First-principles data

GGA-PBEsol run on platinum boride PtB (P-3m1, trigonal), (10-10) surface plane, 10.6 Å thick finished: surface energy = 1.80 J/m²
rVV10 run on Sn2Ge2S3Se5 (Pm, monoclinic), two-dimensional structure, 2 ML (remark: doubtful) finished: ionization potential = 6.19 eV
PET-OMat-S (machine-learned potential) run on W3RuIr2 intermetallic (P4/mmm, tetragonal) finished: formation energy = -0.17 eV per atom
GGA-PBEsol run on Ga6PAs2Sb3 (P3m1, trigonal), point defect H_{i}^{0}, 36 atoms per supercell, pure elements as reference finished: formation energy = 1.26 eV
vdW-DF3-opt1 run on Rh2Al3 intermetallic (P-3m1, trigonal), (0001) surface plane, 10.2 Å thick finished: density of states within about 0.2 eV of the Fermi level = 0.528 states/eV per atom
MS-B86bl run on MnAgAl2 intermetallic (P4/mmm, tetragonal), (110) surface plane, 5.9 Å thick (remark: doubtful: it includes the strain energy of another functional's geometry) finished: surface energy = 1.41 J/m²
HSE run on yttrium scandium oxide YScO3 (R-3, rhombohedral), (10-11) surface plane, 18.2 Å thick finished: mean distance to the nearest neighbour = 2.078 Å, distance between the film's outermost nuclei = 17.52 Å, shortest distance between two atoms = 1.930 Å
r²SCAN run on Ag3AsSe4 (Pmn21, orthorhombic) finished: mean electron effective mass = 0.11 electron masses
GGA-PBEsol run on NaLiTeF6 (P312, trigonal) (remark: doubtful: the cell is unstable against strain in DFT) finished: elastic constant C11 = 57.12 GPa, elastic constant C12 = 32.60 GPa, elastic constant C13 = 19.23 GPa, elastic constant C33 = 44.76 GPa, elastic constant C44 = 6.58 GPa
SOGGA run on YSc4Pd5 intermetallic (P4/mmm, tetragonal), (101) surface plane, 13.0 Å thick (remark: doubtful: it includes the strain energy of another functional's geometry) finished: surface energy = 1.73 J/m²
MACE-MPA-0 (machine-learned potential) run on Ba2PtNi intermetallic (R3m, rhombohedral) finished: volume = 37.3 Å³ per atom
GGA-PBEsol run on V2CS (R-3m), (11-20) surface, 4.6 Å film finished: work function = 4.26 eV